DFT results

| formula | symmetry | case | functional | result |
|---|---|---|---|---|
| TaAlLi4O6 | Amm2, no. 38 | +3% biaxial strain in the (100) plane | PBE0@PBE | calculated direct gap E_g,dir 6.426 eV |
| Ga3P2Sb | P3m1, no. 156 | - | DFT (PBEsol) | B_0 69 GPa |